Simulation summary

r2SCAN molecular dynamics run on initially bare Si(100), with buckled dimers (p(2×2)), then modified (added HBr: 6.8 per nm²), recoil ejection of SiHBr2 from the surface, kick along the outward normal to the group SiHBr2 as a whole, which has 1 Si-Si bond to the surface and whose Si lies 1.29 Å below the highest atom, 1.18 nm² cell at 0 K, one trajectory after a recoil of 3.642 eV finished: force pulling the SiHBr₂ fragment back toward the surface at 27.19 fs = 1.59 eV/Å, force pulling the SiHBr₂ fragment back toward the surface at 57.99 fs = 1.74 eV/Å, force pulling the SiHBr₂ fragment back toward the surface at 95.39 fs = 1.96 eV/Å, force pulling the SiHBr₂ fragment back toward the surface at 148.19 fs = 1.72 eV/Å, force pulling the SiHBr₂ fragment back toward the surface at 297.79 fs = 0.04 eV/Å